Simulation summary

Crystal & Symmetry & System & Method & Remark & Result & measured \\
\hline
KHgSb & P63/mmc & (11-20)-oriented surface, 4.8 Å thick film & revPBE+D3(BJ) & - & computed E_g^dir 1.204 eV & - \\
Ga3Al4As7 & Cm & neutral aluminum-on-gallium antisite (site 1 of 3), 42 atoms per supercell, pure elements as reference & LDA & doubtful: it includes the strain energy of another functional's geometry & E_form -0.31 eV & - \\
ordered Hf0.2Ti0.8N & I4/m & - & PET-OMat-S (machine-learned potential) & - & ΔH_f -1.78 eV atom⁻¹ & - \\
K & Im-3m & (111) surface, 10.5 Å film & SevenNet-l3i5 (machine-learned potential) & - & surface energy per unit area 0.00 J/m² & K (bcc, Im-3m): mean surface energy 0.149 J/m² \\
HfSeTe & P3m1 & 2D sheet, 3-layer & PBE+D3(BJ) & - & average nearest-neighbor distance 2.734 Å; thickness d from the bottommost to the topmost atom 16.16 Å; average spacing between adjacent layers 6.388 Å & - \\
ordered Li2MgSi0.5Sn0.5 & Cmm2 & neutral magnesium-on-lithium antisite (site 1 of 5), 32 atoms per supercell, pure elements as reference & PBE+D3(BJ) & doubtful: it includes the strain energy of another functional's geometry & E_form 0.92 eV & - \\
ordered ZnS0.5Se0.5 & P63mc & (10-10)-oriented surface, 13.4 Å thick film & PBE0@PBE & - & ionization potential 6.61 eV & - \\
Zr3Ti & Imm2 & - & PBE & - & ρ_calc 6.087 g/cm^3; average nearest-neighbor distance 3.072 Å; lattice parameter along the a axis 3.182 Å; unit cell dimension b 10.09 Å; c 5.462 Å; average nearest-neighbor distance around Zr (CN = 12) 3.146 Å & - \\
ilmenite-type LiTaO3 & - & (11-20)-oriented surface, 10.5 Å thick film & PBE & - & electron affinity (EA) 2.93 eV & - \\
ordered Ga0.5Al0.5P0.5As0.5 & P3m1 & (11-20)-oriented surface, 5.9 Å thick film & HSE06@PBE & - & computed E_g^dir 1.759 eV & - \\
Cs2SiSe3 & C2/m & aluminum at the silicon position, x_Al = 16.7% & PBEsol & - & lattice parameter along the a axis 14.15 Å; unit cell dimension b 7.306 Å; c 10.27 Å; ⟨d_NN⟩ (dopant site, 4-fold coordination) 2.400 Å; relative variation of the volume per atom 0.455 % & - \\
MoReS3Se & Pm & 2D sheet, 2-layer & rev-vdW-DF2 & - & D(E) averaged from about 0.2 eV below to about 0.2 eV above E_F 0.536 states/eV per atom & - \\
NbW3S5Se3 & Cm & 2D sheet, 1-layer & PBE & doubtful & work function φ 5.45 eV & - \\
B20 MnSi & P213 & (001)-oriented surface, 4.5 Å thick film & PBEsol & - & magnetization M 1.08 μB per atom & - \\
GaN & - & (10-10) film, about 14 Å thick, with Al for the outermost Ga & PBEsol & - & average nearest-neighbor distance 1.889 Å; thickness d from the bottommost to the topmost atom 11.80 Å; minimum distance d_min from a substitution site to any atom in the rest of the slab 1.775 Å & - \\
ordered Ga0.5Al0.5P & R3m & neutral phosphorus-site vacancy (next to 1 Al and 3 Ga), 32 atoms/cell & PBEsol & doubtful & total magnetization of the cell 0.111 μ_B; maximum atom-resolved spin moment 0.009 μ_B & - \\
TaAs & P-6m2 & (11-20)-oriented surface, 11.8 Å thick film & MS2 & doubtful: it includes the strain energy of another functional's geometry & surface energy per unit area 2.32 J/m² & - \\
Al3V3C4O4 & Pm & - & PET-OMat-S (machine-learned potential) & - & G_VRH 35.55 GPa; Hill-averaged Young's modulus 94.00 GPa & - \\
CdSiN2 & R3m & (11-20) surface, 6.3 Å film & MACE-MPA-0+D3(BJ) (machine-learned potential) & - & surface energy per unit area 0.86 J/m² & - \\
ordered Ga0.5Al0.5As & Pmc21 & (010)-oriented surface, 13.8 Å thick film & PBEsol & - & computed E_g^dir 1.202 eV & - \\
W3NbC3 & Cm & - & PBE & - & D(E) averaged from about 0.4 eV below to about 0.4 eV above E_F 0.369 states/eV per atom & - \\
LaIrNiAs2 & P4/nmm & (100) surface, 8.7 Å film & PBE & - & average nearest-neighbor distance 2.524 Å; film thickness t from the outermost nuclear positions 7.112 Å; minimum nearest-neighbour distance 2.337 Å & - \\
NiSnSb2 & R3m & (11-20) surface, 6.3 Å film & PBE & - & work function φ 4.44 eV & - \\
ordered Cd0.5Hg0.5Se & P3m1 & (11-20)-oriented surface, 8.7 Å thick film & revPBE+D3(BJ) & - & computed energy band gap 1.23 eV & - \\